With PET-OMAD-S (machine-learned potential), we obtain for a (010)-oriented orthorhombic W₂GeSi₃ surface in Amm2, #38 (9.2 Å film) a surface energy of 2.07 J/m2.

With rSCAN, we obtain for a (11-20)-oriented trigonal Mg₄S₃Te surface in P3m1, #156 (10.4 Å film) (remark: doubtful: it includes the strain energy of another functional's geometry) a surface energy of 0.44 J/m2.

With SevenNet-0 (machine-learned potential), we obtain for the (010) surface of InPb in C2/m (3.4 Å film) a surface energy of 0.34 J/m2.

With MACE-MPA-0 (machine-learned potential), we obtain for a (101)-oriented tetragonal NiCoSi₄ surface in P4/mmm, #123 (9.3 Å film) a surface energy of 1.33 J/m2.